Simulation summary

r2SCAN meta-GGA gives tetragonal Al5MoRh4 (P4/mmm) (cell parameters taken from Ti5MoRh4) an average nearest-neighbour interatomic distance of 2.672 angstrom and an average first-shell bond length around the Al site of 2.845 angstrom.
DFT-LDA predicts that tetragonal SrWNiAs2 (I-4m2) has a calculated E_g of 0.00 eV.
WC predicts that trigonal Nb3CrAl2C2 (P3m1) has a density of states within about 0.2 eV of the Fermi energy of 0.443 states/eV per atom.
HSE06@PBE predicts that trigonal GaAl2P3 (P3m1) has a calculated smallest direct gap of 2.957 eV.
EAM (force field) predicts that rhombohedral Zr7Ni6 (R-3m) has a lowest optical phonon frequency at Γ (imaginary shown as negative) of 36.47 1/cm.
DFT (PBEsol) gives tetragonal Fe4GaAl5 (P4/mmm) (magnetic moments reversed on every other (100) plane) a magnetization M of 0.00 Bohr magnetons per atom.
WC predicts that triclinic BaAu2SiS3Se (P1) (remark: doubtful: it includes the strain energy of another functional's geometry) has a formation energy from the elements of -0.82 eV per atom.
DFT (PBEsol) predicts that La2Fe2O3S2 (I4/mmm) (-1.2% uniaxial strain along [110]) has a magnetization M of 0.83 Bohr magnetons per atom.
DFT (PBEsol) predicts that monoclinic Zn2Ge3O8 (C2/m) has a calculated E_g of 2.09 eV.
optPBE-vdW gives monoclinic BiAs3Te6 (P21/m) a calculated smallest direct gap of 0.544 eV.
r2SCAN meta-GGA predicts that tau-MnAl has a magnetization M of 1.35 Bohr magnetons per atom.
AK13 gives hexagonal BaAs (P-6m2) a CBM effective mass of 0.31 mₑ.
optPBE-vdW predicts that trigonal PbP2O6F2 (P-3) (remark: doubtful) has a hole eff. mass (directional harmonic avg.) of 4.248 mₑ.
HSE06 hybrid DFT predicts that tetragonal RbAuF4 (P4/mmm) (at 5 GPa) has a density of states within about 0.2 eV of the Fermi energy of 0.091 states/eV per atom.
r2SCAN+rVV10 gives trigonal Fe2Ga2S5 (P-3m1) (remark: not the ground state) a formation energy from the elements of -0.70 eV per atom.
MVS gives tetragonal Sr2Pd3ZnGa4 (P-4m2) (cell parameters taken from Sr2Au3ZnGa4) a calculated E_g of 0.00 eV.
DFT (PBEsol) gives orthorhombic Ta3WAl12 (Immm) (biaxial ε_∥ = +2%, (001) plane) a density of states within about 0.4 eV of the Fermi energy of 0.304 states/eV per atom, an elastic strain energy of 12.93 meV/atom and a direction-averaged in-plane stress σ_ip (positive for tension) of 6.468 GPa.
rev-vdW-DF2 predicts that monoclinic TaOBr2I (C2/m) has a mass per unit volume of 5.811 g/cm^3, an average nearest-neighbour interatomic distance of 2.335 angstrom, a lattice constant a of 13.63 angstrom, a lattice parameter b of 3.855 angstrom, a c-axis lattice parameter of 11.80 angstrom and a conventional unit cell angle β of 116.9 degrees.
HISS+SOC gives rhombohedral AuGaSeTe (R3m) (cell parameters taken from TlGaSeTe) a calculated E_g of 0.00 eV.
DFT (PBEsol) gives monoclinic Ca2RhZnO6 (C2/m) a magnetization M of 0.26 Bohr magnetons per atom.
DFT (PBEsol) predicts that rhombohedral MoCo3Si4 (R3) (biaxial ε_∥ = -3%, (10-10) plane) has a volume of 11.3 Å3/atom.
HLE17 gives orthorhombic ZnP2 (Pna21) a CBM effective mass of 0.59 mₑ.
r2SCAN meta-GGA gives tetragonal In2AlSe4 (I-4) (biaxial ε_∥ = +0.75%, (001) plane) a lattice strain perpendicular to the (001) planes of -1.286 %.
r2SCAN meta-GGA gives cubic ZrRuFeSi (F-43m) a bulk modulus B of 225 GPa.